O at an interstitial site in low-density amorphous InGaZnO4, ρ = 5.53 g cm⁻³, at a site where it rests at charge 0 as a peroxide ion, with O bonded to Zn at 2.06 Å, Ga at 2.23 Å, In at 2.43 Å, and O bonded to Zn at 2.03 Å, In at 2.19 Å
functional: HISS
remark: a learned potential made the glass; not checked against measurements, and a related check on crystals missed; a single hole may be bound too weakly; one site in one model
transition level below conduction band (0/-1): 1.61 eV
transition level below conduction band (-1/-2): 1.11 eV
transition level above valence band (0/-1): 1.96 eV
transition level above valence band (-1/-2): 2.46 eV